r2SCAN+rVV10 predicts that the reaction [C2F3O2]* + Ru(tmm)(CO)3 → [C2F3O2]Ru(tmm)(CO)2* + CO (Ru(tmm)(CO)3 = tricarbonyl(trimethylenemethane)ruthenium) at a full inhibitor layer of CF3COOH (bound by CF3COOH + OH* → C2O2F3* + H2O; 3.4 per nm²), less one molecule per cell, on amorphous SiO$_{2}$ surface with an OH density of 4.1 nm⁻² (1.45 nm² periodic slab model) (remark: an unconfirmed saddle; one patch of a glass that a learned potential made; the slab has a lower form) has a net Bader charge of the reacting O atom at the TS of -1.22 e, a net Bader charge of the reacting Ru atom at the TS of 0.84 e and a net Bader charge of the reacting C atom at the TS of 1.19 e.

r2SCAN+rVV10 gives the etch step *Hf + *OH + HCl(g) → *Hf-Cl + H2O(g) (HCl turning OH into H2O) on aminated monoclinic HfO2(001), with 3.8 bridging NH2 and 3.8 bridging OH per nm² (1.06 nm² cell) (remark: the surface is metastable, as it has a lower form) a Bader charge of the reacting O at the TS of -1.31 e, a Bader charge of the reacting Cl at the TS of -0.57 e and a Bader charge of the reacting H at the TS of 0.47 e.